First-principles data

| Crystal | Space group | Case | Theory | Remark | Result | lab value |
|---|---|---|---|---|---|---|
| TaNiGa | P$\bar{6}$2m | on the lattice of ZrNiGa | DFT (r2SCAN) | - | mean distance to the nearest neighbour 2.581 Å; mean distance from the Ta site to its 11 nearest neighbours 2.831 Å | - |
| TaS$_{2}$ | Fmm2 | - | rVV10 | - | density of states within about 0.2 eV of the Fermi level 0.817 states/eV per atom; mean Fermi velocity 2.477 10⁵ m/s | - |
| Mn2SbBi | R-3m | - | PBEsol+SOC | - | magnetic moment 1.97 μB per atom | - |
| C$_{14}$H$_{4}$Se$_{12}$ | P2$_{1}$ | - | r2SCAN+D4 | - | electron effective mass 4.19 electron masses | - |
| Al2SnI6 | R3 | on the lattice of Ga2SnI6 | HSE06+D3 | - | calculated band gap 2.76 eV | - |
| SO$_{3}$ | Cmcm | - | r2SCAN+D3(BJ) | - | calculated band gap 3.96 eV | - |
| Pb2KCuS2F2 | P-4m2 | on the lattice of Pb2AgCuS2F2 | HSE12 | - | calculated smallest direct gap 3.219 eV | - |
| Hf$_{6}$MoCo$_{5}$ | Immm | - | DFT (PBEsol) | - | magnetic moment 0.14 μB per atom | - |
| HfZrSn$_{2}$S$_{4}$Se$_{4}$ | C2/m | - | r2SCAN+rVV10 | doubtful: it includes the strain energy of another functional's geometry | formation energy -1.06 eV per atom | - |
| Ag$_{2}$AuIn$_{4}$ | C2/m | - | hybrid DFT (HSE06) | doubtful: it includes the strain energy of another functional's geometry | formation energy -0.07 eV per atom | - |
| TaTi2SiC4 | P3m1 | - | r2SCAN+rVV10 | - | density of states within about 0.2 eV of the Fermi level 0.268 states/eV per atom | - |
| Sr$_{2}$Ca$_{2}$Sb$_{2}$Se | I4/mmm | at 1 GPa | EV93 | - | calculated band gap 0.92 eV | - |
| gamma′-Ni3Al | Pm-3m | - | DFT (PBEsol) | - | formation energy -0.43 eV per atom | formation enthalpy = -153.1 kJ/mol |
| ScRhH6 | R-3m | - | DFT (PBEsol) | - | formation energy -0.32 eV per atom | - |
| Ni$_{2}$Ge | P6$_{3}$/mmc | - | PBEsol+SOC | - | density of states within about 0.2 eV of the Fermi level 0.614 states/eV per atom | - |
| BaMgIn$_{3}$ | I$\bar{4}$m2 | at 1 GPa | DFT (PBEsol) | - | density of states within about 0.2 eV of the Fermi level 0.315 states/eV per atom | - |
| Ti$_{6}$C | P$\bar{3}$1m | - | DFT (PBEsol) | - | density of states within about 0.2 eV of the Fermi level 0.946 states/eV per atom; shear modulus (Hill average) 69.68 GPa; Young's modulus (Hill average) 177.7 GPa; elastic constant C11 231.9 GPa; elastic constant C12 77.50 GPa; elastic constant C13 82.66 GPa | - |
| Ti2MnIr2CoAl2 | P-4m2 | - | AM05 | - | formation energy -0.79 eV per atom | - |
| NbIr$_{8}$ | I4/mmm | - | vdW-DF-C09 | - | calculated band gap 0.00 eV | - |
| V$_{3}$Ru$_{2}$ | C2/m | - | DFT (PBEsol) | - | formation energy -0.25 eV per atom | - |
| Fe7Pt3PdNi3 | P4mm | on the lattice of Fe7Co3PdNi3 | DFT (PBEsol) | - | bulk modulus 339 GPa | - |
| Zr$_{5}$Ge$_{3}$ | P6$_{3}$/mcm | +2% biaxial strain in the (0001) plane | DFT (r2SCAN) | - | lattice constant a 8.239 Å; lattice constant c 5.574 Å; density 6.831 g/cm³; mean distance to the nearest neighbour 2.798 Å; shortest distance from Zr to its first shell of neighbours 2.787 Å; longest distance from Zr to its first shell of neighbours 3.656 Å | unstrained Zr5Ge3 (D8_8, P63/mcm): a = 7.99, c = 5.59 Å; unstrained Zr5Ge3 (Mn5Si3 type, P63/mcm): density = 7.29 g/cm³ (x-ray density) |
| TiMo$_{2}$Si$_{3}$Ge$_{3}$ | C2 | +1.2% uniaxial strain along [010] | DFT (PBEsol) | - | volume 14.3 Å³ per atom | - |
| cubic SrVO$_{3}$ | Pm$\bar{3}$m | - | DFT-LDA | doubtful | magnetic moment 0.04 μB per atom | - |